Simulation summary

At the r²SCAN+rVV10 level, orthorhombic Cs2KNaOAt2 (Immm, No. 71) shows an E_f of -1.5 eV per atom.
At the hybrid DFT (HSE06) level, cubic NaRa2O6Br (Fm-3m, No. 225) shows an E_f of -1.3 eV per atom.
At the DFT (PBEsol) level, tetragonal CsPb2F5 (I4/mmm, No. 139) (remark: without LO-TO splitting) shows a highest phonon wavenumber at q = 0 (without LO–TO splitting) of 314 cm-1.
At the DFT (PBEsol) level, Ba4SbCl5 (Immm) (remark: doubtful) shows an electron band mass of 0.43 m₀.
According to DFT (PBEsol), monoclinic BaAgAuF6 (C2, No. 5) (under +2.25% shear between [001] and [010]) (remark: without LO-TO splitting) has a highest phonon wavenumber at q = 0 (without LO–TO splitting) of 589 cm-1.
According to HSE12, trigonal ScInAlN3 (P3m1, No. 156) (ε_[1-100] = -1.5%, uniaxial) has a calculated smallest valence-to-conduction band gap at the same k-point of 3.816 eV.
According to DFT (PBEsol), tetragonal CuTaGe (I4/mmm, No. 139) has a cell volume per atom of 14 Å^3/atom.
At the DFT (PBEsol) level, D019 Mn3Ge (ε_[0001] = -0.75%, uniaxial) (remark: without LO-TO splitting) shows a highest phonon wavenumber at q = 0 (without LO–TO splitting) of 318 cm-1.